First-principles data

Compound & Space group & Functional & Result \\
\hline
Ge$_{3}$Y$_{2}$ & #71 & r2SCAN meta-GGA & elastic modulus c$_{11}$ 133 GPa; elastic modulus c$_{12}$ 48.9 GPa; elastic modulus c$_{13}$ 54.5 GPa; elastic modulus c$_{22}$ 123 GPa; elastic modulus c$_{23}$ 40.7 GPa; elastic modulus c$_{33}$ 185 GPa \\
C$_{3}$LaW$_{2}$Y & #8 & r2SCAN meta-GGA & elastic modulus c$_{46}$ -10.1 GPa \\
Mo$_{13}$Nb$_{3}$ & #221 & r2SCAN meta-GGA & elastic modulus c$_{11}$ 468 GPa; elastic modulus c$_{12}$ 151 GPa; elastic modulus c$_{44}$ 92.3 GPa \\
GeP$_{3}$S$_{4}$Y$_{8}$ & #166 & r2SCAN meta-GGA & elastic modulus c$_{11}$ 167 GPa; elastic modulus c$_{12}$ 44.2 GPa; elastic modulus c$_{13}$ 57.2 GPa; elastic modulus c$_{33}$ 146 GPa; elastic modulus c$_{44}$ 75.2 GPa; elastic modulus c$_{14}$ -19.3 GPa \\
Al$_{24}$Er$_{4}$Pt$_{9}$ & #2 & r2SCAN meta-GGA & elastic modulus c$_{44}$ 82.2 GPa; elastic modulus c$_{55}$ 81.7 GPa; elastic modulus c$_{66}$ 86.2 GPa; elastic modulus c$_{14}$ 1.5 GPa; elastic modulus c$_{15}$ -0.2 GPa; elastic modulus c$_{16}$ 1.1 GPa \\
Ga$_{2}$Ge$_{2}$InRhSc$_{3}$ & #38 & r2SCAN meta-GGA & elastic modulus c$_{11}$ 187 GPa; elastic modulus c$_{12}$ 71.2 GPa; elastic modulus c$_{13}$ 72.2 GPa; elastic modulus c$_{22}$ 172 GPa; elastic modulus c$_{23}$ 61.8 GPa; elastic modulus c$_{33}$ 187 GPa \\
Ag$_{2}$GeInSr & #44 & r2SCAN meta-GGA & elastic modulus c$_{11}$ 103 GPa; elastic modulus c$_{12}$ 22.5 GPa; elastic modulus c$_{13}$ 48.4 GPa; elastic modulus c$_{22}$ 105 GPa; elastic modulus c$_{23}$ 45.7 GPa; elastic modulus c$_{33}$ 100 GPa \\
B$_{2}$Cs$_{2}$LiNdO$_{6}$ & #57 & r2SCAN meta-GGA & elastic modulus c$_{11}$ 93.9 GPa; elastic modulus c$_{12}$ 32.8 GPa; elastic modulus c$_{13}$ 39.8 GPa; elastic modulus c$_{22}$ 100 GPa; elastic modulus c$_{23}$ 35.2 GPa; elastic modulus c$_{33}$ 116 GPa \\
Al$_{3}$GePt$_{4}$Sr$_{2}$ & #115 & r2SCAN meta-GGA & elastic modulus c$_{11}$ 162 GPa; elastic modulus c$_{12}$ 62.9 GPa; elastic modulus c$_{13}$ 92.4 GPa; elastic modulus c$_{33}$ 149 GPa; elastic modulus c$_{44}$ 37.7 GPa; elastic modulus c$_{66}$ 4.0 GPa \\
BiIn$_{2}$MnSe$_{6}$ & #15 & r2SCAN+rVV10 & elastic modulus c$_{11}$ 71.9 GPa; elastic modulus c$_{12}$ 32.6 GPa; elastic modulus c$_{13}$ 33.2 GPa; elastic modulus c$_{22}$ 74.9 GPa; elastic modulus c$_{23}$ 42.4 GPa; elastic modulus c$_{33}$ 83.0 GPa \\
Ba$_{5}$O$_{11}$Ta$_{2}$ & #15 & r2SCAN meta-GGA & elastic modulus c$_{46}$ 4.6 GPa \\
BCaNi$_{4}$ & #191 & r2SCAN meta-GGA & elastic modulus c$_{11}$ 225 GPa; elastic modulus c$_{12}$ 107 GPa; elastic modulus c$_{13}$ 101 GPa; elastic modulus c$_{33}$ 296 GPa; elastic modulus c$_{44}$ 65.6 GPa \\
As$_{2}$NiSr$_{2}$ & #12 & r2SCAN meta-GGA & elastic modulus c$_{11}$ 102 GPa; elastic modulus c$_{12}$ 27.0 GPa; elastic modulus c$_{13}$ 38.9 GPa; elastic modulus c$_{22}$ 122 GPa; elastic modulus c$_{23}$ 30.6 GPa; elastic modulus c$_{33}$ 95.1 GPa \\
inverse spinel Mg$_{2}$O$_{4}$Sn & #74 & r2SCAN meta-GGA & elastic modulus c$_{11}$ 235 GPa; elastic modulus c$_{12}$ 67.6 GPa; elastic modulus c$_{13}$ 110 GPa; elastic modulus c$_{22}$ 301 GPa; elastic modulus c$_{23}$ 114 GPa; elastic modulus c$_{33}$ 207 GPa \\
FeGa$_{6}$Rh$_{5}$ & #71 & r2SCAN meta-GGA & elastic modulus c$_{44}$ 89.9 GPa; elastic modulus c$_{55}$ 63.6 GPa; elastic modulus c$_{66}$ 93.0 GPa \\
Ca3C3Se & P1 & r2SCAN meta-GGA & elastic modulus c$_{45}$ 1.1 GPa; elastic modulus c$_{46}$ -3.3 GPa; elastic modulus c$_{56}$ -8.7 GPa \\
Ca$_{2}$CuO$_{8}$P$_{2}$ & #2 & r2SCAN meta-GGA & elastic modulus c$_{11}$ 134 GPa; elastic modulus c$_{12}$ 50.2 GPa; elastic modulus c$_{13}$ 61.6 GPa; elastic modulus c$_{22}$ 115 GPa; elastic modulus c$_{23}$ 43.1 GPa; elastic modulus c$_{33}$ 121 GPa \\
MoN$_{3}$Y & #11 & r2SCAN meta-GGA & elastic modulus c$_{44}$ 83.1 GPa; elastic modulus c$_{55}$ 42.3 GPa; elastic modulus c$_{66}$ 38.3 GPa; elastic modulus c$_{15}$ 16.0 GPa; elastic modulus c$_{25}$ -4.7 GPa; elastic modulus c$_{35}$ -3.9 GPa \\
CoInS$_{3}$Ti & #11 & r2SCAN meta-GGA & elastic modulus c$_{44}$ 29.0 GPa; elastic modulus c$_{55}$ 23.3 GPa; elastic modulus c$_{66}$ 12.7 GPa; elastic modulus c$_{15}$ 7.6 GPa; elastic modulus c$_{25}$ 0.4 GPa; elastic modulus c$_{35}$ 26.6 GPa \\
Ta2VAu2 & I4/mmm & r2SCAN meta-GGA & elastic modulus c$_{11}$ 266 GPa; elastic modulus c$_{12}$ 188 GPa; elastic modulus c$_{13}$ 172 GPa; elastic modulus c$_{33}$ 260 GPa; elastic modulus c$_{44}$ 46.2 GPa; elastic modulus c$_{66}$ 115 GPa \\
BaIr$_{4}$La$_{8}$ & #12 & r2SCAN meta-GGA & elastic modulus c$_{46}$ 2.0 GPa \\
RuY$_{3}$ & #62 & r2SCAN meta-GGA & elastic modulus c$_{11}$ 102 GPa; elastic modulus c$_{12}$ 46.5 GPa; elastic modulus c$_{13}$ 52.0 GPa; elastic modulus c$_{22}$ 92.5 GPa; elastic modulus c$_{23}$ 37.5 GPa; elastic modulus c$_{33}$ 95.7 GPa \\
Ca$_{4}$N$_{4}$Si & #2 & r2SCAN meta-GGA & elastic modulus c$_{44}$ 61.4 GPa; elastic modulus c$_{55}$ 52.7 GPa; elastic modulus c$_{66}$ 55.2 GPa; elastic modulus c$_{14}$ -8.2 GPa; elastic modulus c$_{15}$ 22.4 GPa; elastic modulus c$_{16}$ -27.9 GPa \\
AgCuIn2Te4 & I-4 & r2SCAN+rVV10 & elastic modulus c$_{16}$ -0.3 GPa \\
Ag$_{8}$BiZn$_{4}$ & #139 & r2SCAN meta-GGA & elastic modulus c$_{11}$ 142 GPa; elastic modulus c$_{12}$ 67.7 GPa; elastic modulus c$_{13}$ 75.3 GPa; elastic modulus c$_{33}$ 133 GPa; elastic modulus c$_{44}$ 23.0 GPa; elastic modulus c$_{66}$ 25.7 GPa \\
CoInLa$_{4}$Sb & #63 & r2SCAN meta-GGA & elastic modulus c$_{44}$ 17.2 GPa; elastic modulus c$_{55}$ 32.5 GPa; elastic modulus c$_{66}$ 21.0 GPa \\
AsBi$_{3}$Te$_{2}$ & #15 & r2SCAN+rVV10 & elastic modulus c$_{44}$ 31.3 GPa; elastic modulus c$_{55}$ 33.1 GPa; elastic modulus c$_{66}$ 18.1 GPa; elastic modulus c$_{15}$ -15.8 GPa; elastic modulus c$_{25}$ 16.7 GPa; elastic modulus c$_{35}$ -8.7 GPa \\
Na$_{7}$Al(CO$_{3}$)$_{2}$(HCO$_{3}$)$_{2}$F$_{4}$ & #2 & r2SCAN meta-GGA & elastic modulus c$_{44}$ 29.7 GPa; elastic modulus c$_{55}$ 26.9 GPa; elastic modulus c$_{66}$ 31.4 GPa; elastic modulus c$_{14}$ 2.1 GPa; elastic modulus c$_{15}$ 3.7 GPa; elastic modulus c$_{16}$ -12.9 GPa \\
AgCaScSn & #216 & r2SCAN meta-GGA & elastic modulus c$_{11}$ 89.8 GPa; elastic modulus c$_{12}$ 47.2 GPa; elastic modulus c$_{44}$ 37.8 GPa \\
Cr2CoP3 & Pm & r2SCAN meta-GGA & elastic modulus c$_{46}$ -9.4 GPa \\
Hf$_{3}$NZr & #8 & r2SCAN meta-GGA & elastic modulus c$_{11}$ 264 GPa; elastic modulus c$_{12}$ 92.4 GPa; elastic modulus c$_{13}$ 66.1 GPa; elastic modulus c$_{22}$ 234 GPa; elastic modulus c$_{23}$ 94.5 GPa; elastic modulus c$_{33}$ 230 GPa \\
Al$_{3}$Hf$_{2}$Ti$_{2}$ & #191 & r2SCAN meta-GGA & elastic modulus c$_{11}$ 256 GPa; elastic modulus c$_{12}$ 51.4 GPa; elastic modulus c$_{13}$ 66.1 GPa; elastic modulus c$_{33}$ 233 GPa; elastic modulus c$_{44}$ 99.7 GPa \\